DFT results

| formula | symmetry | system | functional | remark | result |
|---|---|---|---|---|---|
| Li2AgF3 | P-3m1 | at 1.5 gigapascals | DFT-PBEsol | doubtful | hole mass (harmonic mean over directions) 2.849 m_e |
| CoAg3Cu2 | C2/m | spins parallel | DFT-PBEsol | - | net magnetic moment 0.3 μB per atom |
| KInTe | Cmcm | - | DFT (r2SCAN) | without LO-TO splitting | highest zone-center phonon frequency 182 cm⁻¹ |
| 1T-HfSe2 | - | under uniaxial strain of +4.5% in the [1-100] direction, other dimensions fixed | r2SCAN+rVV10 | - | mean electron effective mass 0.51 electron masses |
| Ta5Ag | C2/m | - | PET-OMAD-S (machine-learned potential) | without LO-TO splitting | highest zone-center phonon frequency 172 cm⁻¹ |
| TlNiAlF6 | P312 | +2.4% biaxial strain in the (0001) plane | hybrid DFT (HSE06) | - | volume 16 Å³ per atom |
| Mg7NiO8 | P4/mmm | - | DFT (r2SCAN) | - | formation energy -2.8 eV per atom |
| RbRuS2 | C2/c | at 3 gigapascals | hybrid DFT (HSE06) | doubtful: the average over energy may be far from the value at the Fermi level itself, and can even change the other way | density of states within about 0.2 eV of the Fermi level 0.176 states/eV per atom |
| AuRhO2 | P6_3/mmc | - | DFT (r2SCAN) | - | lattice constant a 3.099 Å; density 10.81 g/cm³; mean distance to the nearest neighbour 2.053 Å |
| CuPo | F-43m | - | DFT (r2SCAN) | - | density of states within about 0.2 eV of the Fermi level 0.728 states/eV per atom; mean Fermi velocity 6.457 10⁵ m/s |
| TlSeS | P2_1/c | - | TASK | - | hole mass (harmonic mean over directions) 0.472 m_e |
| Cr7Se8 | C2/m | - | DFT (r2SCAN) | - | net magnetic moment 1.7 μB per atom |